Simulation summary

Formula  Symmetry  Case  Functional  Remark  Isotropic ²⁷Al HFCC [MHz]  Axial part b of the aluminum-27 hyperfine interaction (A∥ = A_iso + 2b) [MHz]
wurtzite AlN  P63mc, No. 186  Y on the Al site complexed with an Al monovacancy (Y_{Al}–V_{Al}), charge -2, spin 1/2, about Cs symmetry, nucleus: Al with 4 N at 1.86 to 1.92 Å, 1.86 Å from the atom with the most spin, mean of 2 alike  PBEsol on HSE06 geometries  the isotropic part lacks core polarization  -21.9  0.80